Formula & Space group & System & Method & Remark & Result \\
\hline
LiAl3 & #221 & anti-site disordering, long-range order parameter S = 0.74, with 1 fully ordered and 0 fully disordered, static lattice, directionally averaged & r2SCAN + Kubo-Greenwood on PBEsol geometries & not checked against measurements & residual resistivity 19.1 μΩ cm \\
tantalum(IV) carbide & #225 & random distribution of O on the C sublattice, concentration 12% on the carbon sublattice, 5.8 per 100 sites overall, frozen ions, orientationally averaged & PBEsol + Kubo-Greenwood & not checked against measurements & residual resistivity 48.0 μΩ cm; residual resistivity per defect concentration 8.3 μΩ cm per % of sites \\
amorphous CuAl2 & - & melt-quenched, atoms at rest & PBEsol + Kubo-Greenwood & the same calculation in r2SCAN missed its lab check on glasses; a learned potential made the glass & residual resistivity 34.9 μΩ cm \\
scandium monosilicide & #63 & random distribution of Sc on the Si sublattice, concentration 12% on the silicon sublattice, 6.2 per 100 sites overall, frozen ions, orientationally averaged & r2SCAN + Kubo-Greenwood on PBEsol geometries & not checked against measurements & residual resistivity 162 μΩ cm; residual resistivity per defect concentration 26 μΩ cm per % of sites \\
TiC & Fm-3m & randomly placed H atoms on C sites, 5.8 per 100 lattice sites, or 12% of the C sites, atoms at rest, averaged over directions & r2SCAN + Kubo-Greenwood on PBEsol geometries & not checked against measurements & residual resistivity 199 μΩ cm; residual resistivity per defect concentration 34 μΩ cm per % of sites \\
TiAl with an amorphous structure & - & liquid-quenched, without atomic vibrations & PBEsol + Kubo-Greenwood & the same calculation in r2SCAN missed its lab check on glasses; a learned potential made the glass & residual resistivity 185 μΩ cm \\
copper & #225 & random distribution of P on the Cu sublattice, N_defects/N_sites = 2.9/100, static ions, directional average & LDA + Kubo-Greenwood on PBEsol geometries & not checked against measurements & residual resistivity 16.2 μΩ cm; residual resistivity per defect concentration 5.6 μΩ cm per % of sites \\
Al2Ca with an amorphous structure & - & liquid-quenched, without atomic vibrations & r2SCAN + Kubo-Greenwood on PBEsol geometries & this method missed its lab check on glasses; a learned potential made the glass & residual resistivity 188 μΩ cm \\
zirconium disilicide & #63 & random distribution of Zr on the Si sublattice, concentration 4% on the silicon sublattice, 2.9 per 100 sites overall, frozen ions, orientationally averaged & r2SCAN + Kubo-Greenwood on PBEsol geometries & not checked against measurements; many defects may have changed form on relaxing & residual resistivity 147 μΩ cm; residual resistivity per defect concentration 50 μΩ cm per % of sites \\
zirconium trialuminide & #139 & O atoms randomly occupying interstitial sites, Strukturbericht D023, 5.8 defects/100 lattice sites, directional average without thermal displacements & PBEsol + Kubo-Greenwood & not checked against measurements & residual resistivity 140 μΩ cm; residual resistivity per defect concentration 24 μΩ cm per % of sites \\
Mo54Si36C10 with an amorphous structure & - & liquid-quenched, without atomic vibrations & r2SCAN + Kubo-Greenwood on PBEsol geometries & this method missed its lab check on glasses; a learned potential made the glass & residual resistivity 185 μΩ cm \\
amorphous NiSi & - & melt-quenched, atoms at rest & PBEsol + Kubo-Greenwood & the same calculation in r2SCAN missed its lab check on glasses; a learned potential made the glass & residual resistivity 161 μΩ cm \\